DFT results

With HSE06 ΔSCF on r²SCAN+rVV10 geometries, we obtain for a surface Zn atom (bonded to 3 O, and to Cl of the adsorbate; 1.7 Å below the adsorbate-free surface's top heavy atom) beside intact adsorbed ZrCl4 on pristine surface of amorphous InGaZnO4 (coverage 0.86 per nm²) (remark: its lab check passed, but had no case like this; one small patch, and a learned potential made the glass) a Zn 2p3/2 CLS relative to the substrate component of 0.58 eV.
With HSE06 ΔSCF on r²SCAN+rVV10 geometries, we obtain for a surface Zn atom (bonded to 2 O and 2 F; 1.2 Å below the surface's top heavy atom; one of 4 alike) of fluorinated wurtzite ZnO(10-10), with 11.9 F per nm² (remark: its lab check passed, but had no case like this; the surface is metastable, as it has a lower form) a Zn 2p3/2 CLS relative to the substrate component of 0.27 eV.